Computed values

Formula; Space group; Case; Method; Result
RuFe; Cmmm; -; DFT (LDA); "DOS within ~0.2 eV of EF 1.450 states/eV per atom; Fermi velocity averaged over the Fermi surface 3.413 10⁵ m/s; spin polarisation of the electronic states near the Fermi level -4.02 %; maximum atom-resolved spin moment 2.517 Bohr magnetons"
B2 CuZr; -; -; LAK; "DOS within ~0.2 eV of EF 1.461 states/eV per atom; Fermi velocity averaged over the Fermi surface 2.744 10⁵ m/s"
Ag2CoGeO4; P-3m1; -; PBE+D3(BJ); "DOS within ~0.2 eV of EF 0.305 states/eV per atom; polycrystalline shear modulus in the Voigt-Reuss-Hill approximation 28.27 GPa; modulus of elasticity (Hill average) 74.91 GPa; single-crystal elastic constant C11 261.4 GPa; single-crystal elastic constant C12 75.05 GPa; single-crystal elastic constant C13 28.93 GPa"
TaSe₂; -; two-dimensional crystal; DFT (LDA); DOS within ~0.2 eV of EF 0.619 states/eV per atom
trigonal Ti₂NbN₃; P3̄m1, #164; +1.6% biaxial strain parallel to (0001); DFT-PBE; DOS within ~0.2 eV of EF 0.440 states/eV per atom
CsCl-type SiRu; Pm-3m; at 3 GPa; DFT-PBE; DOS within ~0.2 eV of EF 0.130 states/eV per atom
B1 HfN; -; +0.5% biaxial strain parallel to (001); DFT-PBEsol; "DOS within ~0.2 eV of EF 0.296 states/eV per atom; Fermi velocity averaged over the Fermi surface 11.07 10⁵ m/s; E(ε) − E(0) 1.244 meV per atom; average of the two in-plane principal stresses (tension taken as positive) 3.402 GPa"
Ba3Sn3SiGe2; R32; -; DFT-PBE; DOS within ~0.2 eV of EF 0.484 states/eV per atom